Q: What does DFT (r2SCAN) give for the Ca-Au-Sn compound Ca6Au2Sn7 [C2/m]?
A: The states at the Fermi level per eV per atom of its element (Ca 3d) is 0.20, the states at the Fermi level per eV per atom of its element (Au 5d) is 0.087, the states at the Fermi level per eV per atom of its element (Sn 5s) is 0.036 and the states at the Fermi level per eV per atom of its element (Sn 5p) is 0.31.

Task: estimate the DFT (r2SCAN) result for HfNiPtZn [I-4m2].
Answer: states at the Fermi level per eV per atom of its element (Hf 5d) 0.30, states at the Fermi level per eV per atom of its element (Ni 3d) 0.47, states at the Fermi level per eV per atom of its element (Pt 5d) 0.12 and states at the Fermi level per eV per atom of its element (Zn 3d) 0.007

Task: estimate the DFT (r2SCAN) result for CaNi6Ge4 (calcium nickel germanide) [P-6m2].
Answer: states at the Fermi level per eV per atom of its element (Ca 3d) 0.34, states at the Fermi level per eV per atom of its element (Ni 3d) 0.45, states at the Fermi level per eV per atom of its element (Ge 4s) 0.027 and states at the Fermi level per eV per atom of its element (Ge 4p) 0.31

Q: What does DFT (r2SCAN) give for ScCu3Ga2 [P63/mmc]?
A: The states at the Fermi level per eV per atom of its element (Sc 3d) is 0.65, the states at the Fermi level per eV per atom of its element (Cu 3d) is 0.082, the states at the Fermi level per eV per atom of its element (Ga 4s) is 0.029 and the states at the Fermi level per eV per atom of its element (Ga 4p) is 0.32.